DFT results

Sr2P2Se6 (R-3, No. 148) was studied in r2SCAN+rVV10, where its first-neighbor distance r(P–Se) equals 2.19 Å and its first-neighbor distance r(Sr–Se) equals 3.12 Å. Sn incorporated on the As sublattice in SbAsTeSe2 (R3m, No. 160) was studied in r2SCAN+rVV10 with HSE06 band edges, where its number of unpaired electrons in the 0 charge state equals 1 and its number of unpaired electrons in the -1 charge state equals 0.00. the ZnAl4O7 (2 0 1) surface (C2/c, No. 15) (outermost layer Al, subsurface O, Al and 2 O, from the bulk band edges) was studied in r²SCAN, where its IP equals 7.58 eV. Magnéli phase V6O11 was studied in r2SCAN+U, where its ΔEf equals -2.49 eV per atom. As measured, it has a formation enthalpy of -4096.8 kJ/mol (298 K). Within r2SCAN with HSE06 band edges, an O monovacancy in orthorhombic bismuth metasilicate (Cmc21, No. 36) (site 8b at 0.25 0.49 0.22) (remark: further charges may be stable) is found to have an emission bandwidth at 300 K for hole capture by a center of charge 0 of 0.58 eV. A N monovacancy in Ga2AlN3 (Imm2, No. 44) (site 4d at 0 0.16 0.76, in the growth that favours it most) was studied in r2SCAN with HSE06 band edges, where its formation energy in the +3 charge state with the Fermi level at the valence band maximum equals -0.96 eV, its formation energy in the +2 charge state with the Fermi level at the valence band maximum equals -0.58 eV, its formation energy in the +1 charge state with the Fermi level at the valence band maximum equals -0.07 eV, its formation energy in the 0 charge state with the Fermi level at the valence band maximum equals 3.10 eV, its formation energy in the -1 charge state with the Fermi level at the valence band maximum equals 6.65 eV and its formation energy in the -2 charge state with the Fermi level at the valence band maximum equals 11.13 eV. Within r²SCAN, a neutral Hf monovacancy in Hf3Ni4Ge4 (Immm, No. 71) (site 2a at 0 0 0, Hf-rich) is found to have a ΔEf of 2.32 eV. Within HSE06, F incorporated on the O sublattice in anti-K2NiF4-type Ca4Sb2O is found to have a (+1/0) defect level above the top of the valence band of 1.54 eV and a (+1/0) defect level below the bottom of the conduction band of 0.00 eV. the LiGdCl4 (0 0 1) surface (I41/a, No. 88) (outermost layer 2 Cl, subsurface LiGd, from the bulk band edges) was studied in r²SCAN, where its E_vac − E_CBM equals 4.79 eV. F on S's site in Ag3TaS4 (P-43m) was studied in r2SCAN+rVV10 with HSE06 band edges, where its emission bandwidth at 300 K for hole capture by a center of charge 0 equals 0.45 eV. Within HSE06, a Sc–Y defect pair (Sc_Hf–Y_Hf) in monoclinic hafnium(IV) oxide (P21/c, No. 14) (remark: the host may rearrange around Sc_Hf–Y_Hf(+1)) is found to have a (+1/0) defect level above the top of the valence band of 0.39 eV and a (+1/0) defect level below the bottom of the conduction band of 5.30 eV. Within r2SCAN with HSE06 band edges, Ni incorporated on the Sn sublattice in tetragonal rutile tin(IV) oxide is found to have a number of unpaired electrons in the +2 charge state of 0.00, a number of unpaired electrons in the 0 charge state of 0.00, a number of unpaired electrons in the -1 charge state of 1 and a number of unpaired electrons in the -2 charge state of 2. A neutral Ir monovacancy in Ca2Ir2Si (C2/c, No. 15) (Ir-rich) was studied in r²SCAN, where its unrelaxed defect formation energy equals 2.83 eV and its change in net magnetisation equals 0.0 μ_B. Within r²SCAN, the K3Ho(PO4)2 (1 0 -1) surface (P21/m, No. 11) (outermost layer 3 O, subsurface K, from the bulk band edges) (remark: 4f levels left out) is found to have an E_vac − E_CBM of -0.35 eV. Li incorporated on the Mg sublattice in ordered Mg0.125Zn0.875O (P3m1, No. 156) (in the growth that favours it most) was studied in r2SCAN with HSE06 band edges (remark: further charges may be stable), where its formation energy in the +1 charge state with the Fermi level at the valence band maximum equals 2.03 eV, its formation energy in the 0 charge state with the Fermi level at the valence band maximum equals 1.49 eV and its formation energy in the -1 charge state with the Fermi level at the valence band maximum equals 2.07 eV. Within r²SCAN, the La4As2O3S6 (0 1 0) surface (Iba2, No. 45) (outermost layer half a plane of O, subsurface LaS) is found to have a mean in-plane tensile surface stress of 0.3 N/m.